Computed values

## spinel Li2MoO4
DFT-HSE06 results
theoretical energy gap: 5.5 eV

## Hf2Ir5Cu in P4/mmm
DFT-PBE results
atomic volume: 15 Å³ per atom

## lithium manganese oxide LiMn5O8 in I-4m2
DFT-r2SCAN results
ΔH_f: -2.1 eV atom⁻¹

## Mn3B in I4/mcm
DFT-r2SCAN results
ρ: 6.77 g/cc
formation energy with respect to competing phases: 81 meV per atom
cohesive energy per atom: 4.12 eV atom⁻¹
N(E_F): 0.40 per eV per atom

## Cs4Sn3I2Br10 in C2/m
r²SCAN+rVV10 results
atomic volume: 38 Å³ per atom

## cesium platinum oxide CsPt2O3 in R-3m
DD-r²SCANH with spin-orbit coupling results
lowest direct band-to-band transition energy minus band gap in DD-r2SCANH: 0.55 eV

## Li2CrO3 in Fddd
r²SCAN+U results
ΔH_f: -2.2 eV atom⁻¹

## Ba3In3Ge20 in Pm-3n
DFT-r2SCAN results
atomic volume: 25 Å³ per atom

## CsThBrCl3F in Pnma
r²SCAN+rVV10 results
atomic volume: 36 Å³ per atom

## CoCN2 in P63/mmc
r²SCAN+rVV10 results
ΔH_f: 0.1 eV atom⁻¹

## thallium vanadium iodide TlVI3 in P63/mmc
DFT-PBE results
ΔH_f: -0.5 eV atom⁻¹

## LiMn2AsO6 in R3
r²SCAN+U results
ρ: 4.76 g/cc
formation energy with respect to competing phases: 20 meV per atom

## actinium nickel technetium oxide Ac2NiTcO6 in P4/mmm
r²SCAN+U results
atomic volume: 13 Å³ per atom

## Li7Bi2S3Br7 in P3m1
DFT-HSE06 results
theoretical minimum direct band gap: 0.77 eV

## Nd(OH)3·H2O in Pnma
r²SCAN+rVV10 results
ρ: 3.93 g/cc
formation energy with respect to competing phases: 43 meV per atom

## zinc cobalt manganese sulfide ZnCo2Mn2S5 in P3m1
r²SCAN+rVV10 results
maximum local moment m_max: 4.04 Bohr magnetons
μ_0M: 0.00 T
energetic preference for ferromagnetism over the lowest-lying alternative ordering: -208 meV per magnetic atom

## NaScSe2 in R-3m
r²SCAN+rVV10 results
shear modulus: 33 GPa
modulus of elasticity: 82 GPa

## bismuth oxide Bi7O12 in R-3
DFT-r2SCAN results
ρ: 9.23 g/cc
formation energy with respect to competing phases: 51 meV per atom
cohesive energy per atom: 3.79 eV atom⁻¹
N(E_F): 0.51 per eV per atom

## Co3Al intermetallic in Pm-3m
DFT-r2SCAN results
theoretical energy gap: 0.0 eV

## SrLaAgH6 in I4mm
r²SCANh results
ΔH_f: -0.5 eV atom⁻¹

## scandium ruthenium carbide Sc3RuC4 in Immm
DFT-r2SCAN results
net spin moment: 0.0 μ_B/atom

## Mn(OH)Br in P63mc
r²SCAN+rVV10 results
atomic volume: 14 Å³ per atom

## Ta4CoRu3 intermetallic in Im-3m
DFT-r2SCAN results
ΔH_f: -0.3 eV atom⁻¹

## ZrTiTaB6 in P63/mmc
DFT-r2SCAN results
atomic volume: 9 Å³ per atom

## cesium calcium chloride CsCaCl3 in R-3c
r²SCAN+rVV10 results
ρ: 3.00 g/cc
formation energy with respect to competing phases: -19 meV per atom
cohesive energy per atom: 4.08 eV atom⁻¹
experiment: CsCaCl3 (Pm-3m): density = 2.9 g/cm³

## beryllium vanadium oxide BeV2O6 in C2
DFT-HSE06 results
theoretical energy gap: 4.0 eV

## PbGe7Te8 in R3m
r²SCAN+rVV10 results
atomic volume: 28 Å³ per atom

## GaMoO(PO4)2 in P4cc
r²SCAN+U results
theoretical energy gap: 2.9 eV

## SrMgAl intermetallic in Pnma
DFT-r2SCAN results
theoretical energy gap: 0.0 eV

## AgFe2OF5 in Imm2, element: Fe
r²SCAN+U (U by linear response) results
band-gap energy from the r²SCAN meta-GGA corrected only by its own linear-response Hubbard U: 2.81 eV

## neptunium fluoride NpF4 in C2/m
DFT-r2SCAN results
ρ: 6.78 g/cc
cohesive energy per atom: 5.50 eV atom⁻¹
experiment: NpF4 (monoclinic, ZrF4 type, C2/c): density = 6.8 g/cm³

## LaRe4Al8 intermetallic in I4/mmm
DFT-r2SCAN results
theoretical energy gap: 0.0 eV